Computed values

Si(110), with one H on each top Si atom, O atom (in HO4Ru; bonded to Ru, and to Si of the surface; O-Ru 1.99 Å, O-surface Si 1.63 Å) of reacted RuO4 (split into HO3Ru (with H from the slab, on Si) and O (on Si)), coverage 0.80 per nm²
functional: r2SCAN ΔSCF on r2SCAN+rVV10 geometries
remark: not checked against measurements; other products may be lower
O 1s XPS chemical shift referenced to the O atom bonded to Ru in the free RuO4 molecule: -5.62 eV
O 1s CLS in the initial-state approximation, relative to O bonded to Ru in isolated RuO4 molecules: -3.73 eV
final-state relaxation contribution to the O 1s chemical shift from oxygen bonded to ruthenium in the free RuO4 molecule: -1.89 eV